Q: What does LDA give for C6H8FNS2 (P41, tetragonal) (remark: doubtful: it includes the strain energy of another functional's geometry)?
A: The formation energy is -0.20 eV per atom.

Q: What does r2SCAN give for BiF6Ti (R-3, rhombohedral)?
A: The formation energy is -3.05 eV per atom.

Q: What does HSE06 give for CsYCdCl6 (P312)?
A: The formation energy is -2.02 eV per atom.

Q: What does SCAN+rVV10 give for Al5GaInP7 (R3m, rhombohedral) (remark: doubtful: it includes the strain energy of another functional's geometry)?
A: The formation energy is -0.62 eV per atom.

Task: estimate the rSCAN result for Ga2MgO6Sn (R3, rhombohedral) (remark: doubtful: it includes the strain energy of another functional's geometry).
Answer: formation energy -2.23 eV per atom

Task: estimate the PBEsol result for Ba2Cr4As4N (Pmmm) (spins ferromagnetic).
Answer: formation energy -0.56 eV per atom

Task: estimate the PBEsol result for CuAlSe2 (R3m).
Answer: formation energy -0.51 eV per atom

Task: estimate the TM result for Mg2NiO3 (Immm, orthorhombic) (remark: doubtful: it includes the strain energy of another functional's geometry).
Answer: formation energy -2.21 eV per atom

Task: estimate the HSE06 result for Pd2AsTe3 (P-3m1).
Answer: formation energy -0.32 eV per atom

Task: estimate the PBE+U result for AsCo2O6Sb (Cmcm, orthorhombic).
Answer: formation energy -1.57 eV per atom

Q: What does r2SCAN give for Se8Sn2TiW (C2/m, monoclinic)?
A: The formation energy is -0.56 eV per atom.

Q: What does PBEsol give for Sn2LaPt (Cmcm)?
A: The formation energy is -0.86 eV per atom.

Q: What does RPA@r2SCAN give for Cu5Ge (C2/m)?
A: The formation energy is -0.01 eV per atom.

Q: What does MACE-MPA-0 (machine-learned potential) give for ReTa4Te10 (Cm, monoclinic) (remark: doubtful: it includes the strain energy of another functional's geometry)?
A: The formation energy is -0.27 eV per atom.

Task: estimate the r2SCAN result for Ti3W2Rh (I4/mmm) (I4/mmm order with 56% unlike pairs).
Answer: formation energy -0.28 eV per atom

Task: estimate the PBEsol result for Ag3Cd (Pnma, orthorhombic).
Answer: formation energy -0.05 eV per atom